Calculated properties

tetragonal B5PBi2Sb2 (space group #119) / PET-OMAD-S (machine-learned potential) / GH: 65.80 GPa / polycrystalline Young's modulus (Hill): 161.3 GPa / c11: 202.3 GPa / c12: 35.03 GPa / c13: 57.81 GPa / c33: 176.5 GPa
cubic KFeO3 (space group #221), spins 120° spiral / DFT-LDA / magnetic moment per atom: 0.00 μB/atom
rhombohedral La4Ag2PbGa (space group #166), +1.2% uniaxial strain along [11-20] / GGA-PBEsol / calculated energy band gap: 0.00 eV
rhombohedral CaTiCl6 (space group #148) / SevenNet-l3i5 (machine-learned potential) / GH: 10.72 GPa / polycrystalline Young's modulus (Hill): 25.08 GPa / c11: 24.82 GPa / c12: -0.46 GPa / c13: 9.69 GPa / c33: 33.01 GPa
monoclinic Cu2CdGeS3Se (space group #8) / GGA-PBEsol / ΔEf: -0.41 eV atom⁻¹
ScO2 (space group C2/m), -1.2% biaxial strain in the (001) plane / GGA-PBEsol / harmonic average of the effective mass of holes over crystal directions: 2.320 mₑ / elastic strain energy: 2.975 meV/atom / direction-averaged in-plane stress σip (positive for tension): -3.891 GPa
tetragonal PdPtSi (space group #129) / DFT-LDA / density of states within about 0.2 eV of the Fermi energy: 0.288 states/eV per atom
rhombohedral K5CuAs2 (space group #166) / HSE12s / calculated energy band gap: 1.27 eV
tetragonal La2HfRh4Ge3 (space group #115) / r2SCAN-L (remark: doubtful: it includes the strain energy of another functional's geometry) / ΔEf: -0.90 eV atom⁻¹
rhombohedral In4Al3N2Sb5 (space group #160) / MS0 (remark: doubtful: it includes the strain energy of another functional's geometry) / ΔEf: 0.11 eV atom⁻¹
BaSnZrTiO6 (space group P4mm), -2.25% biaxial strain in the (001) plane / r²SCAN / unit cell dimension a: 3.892 Å / lattice constant c: 9.235 Å / calculated density: 5.830 g/cc / mean nearest-neighbour (NN) spacing: 2.064 Å / distance from titanium to the closest atom in its first coordination shell: 1.769 Å / maximum first-shell bond length around titanium: 2.263 Å
tetragonal Ni2CuGa (space group #123) / TPSS (remark: doubtful: it includes the strain energy of another functional's geometry) / ΔEf: -0.31 eV atom⁻¹
trigonal Bi4As2S3 (space group #164) / mTASK / calculated smallest valence-to-conduction band gap at the same k-point: 1.443 eV
rhombohedral CsYCl2Br2 (space group #160), on the lattice of RbYCl2Br2 / r²SCAN / mean nearest-neighbour (NN) spacing: 2.865 Å / ⟨dNN⟩ (Cs site, 8-fold coordination): 3.467 Å
tetragonal Au9AlSn2 (space group #123) / MACE-MPA-0 (machine-learned potential) / ΔEf: -0.08 eV atom⁻¹
Sr3CaZn4O8 (space group Pm) / HSE / calculated energy band gap: 3.83 eV
Al2GeSe (space group I-42d) / DFT-LDA / CBM effective mass: 0.33 mₑ
monoclinic C10H10O2S2 (space group #15), -1.5% biaxial strain in the (010) plane / HSE06+D3 / calculated energy band gap: 4.71 eV
tetragonal FeNi2Ga (space group #123), at 2.5 GPa / HSEsol / calculated energy band gap: 0.00 eV
monoclinic La3Cu2Sn4 (space group #12), +2% biaxial strain in the (100) plane / DFT-LDA / density of states within about 0.2 eV of the Fermi energy: 0.421 states/eV per atom
trigonal CuMoF6 (space group #143) / CHGNet 0.3.0 (machine-learned potential) / relative energy vs. R-3 ordering: 37.59 meV/atom
orthorhombic Cu2CrSiSe4 (space group #31), +3.6% biaxial strain in the (100) plane / r²SCAN / magnetic moment per atom: 0.50 μB/atom
CuSi2 (space group Fm-3m) / GGA-PBEsol / ΔEf: 0.13 eV atom⁻¹
hexagonal TiCr2AlC2 (space group #194) / DFT-LDA / calculated energy band gap: 0.00 eV
tetragonal MgTi4Co5 (space group #123) / SevenNet-0 (machine-learned potential) / GH: 35.87 GPa / polycrystalline Young's modulus (Hill): 99.46 GPa / c11: 177.1 GPa / c12: 127.1 GPa / c13: 132.9 GPa / c33: 172.8 GPa
tetragonal Co4AgRu5 (space group #123) / rev-vdW-DF2 / density of states within about 0.2 eV of the Fermi energy: 1.332 states/eV per atom / spin polarization P close to the Fermi level: 2.60 % / largest atomic spin magnetic moment: 0.696 Bohr magnetons
rhombohedral Mg2Mn2S3Se (space group #160) / GGA-PBEsol (remark: not the ground state) / largest atomic spin magnetic moment: 4.286 Bohr magnetons
orthorhombic Mn3Co13 (space group #35) / GGA-PBEsol (remark: doubtful) / ΔEf: 0.01 eV atom⁻¹
NbW2MoS8 (space group P3m1) / rVV10 / V/N: 18.9 Å³ per atom
tetragonal ZrTi2W (space group #123) / MS1 / ΔEf: 0.05 eV atom⁻¹
orthorhombic In3BP4 (space group #38), on the lattice of Ga3BP4 / HSEsol / calculated smallest valence-to-conduction band gap at the same k-point: 0.821 eV
HfPd9Sn2 (space group P4/mmm) / HISS / density of states within about 0.4 eV of the Fermi energy: 0.168 states/eV per atom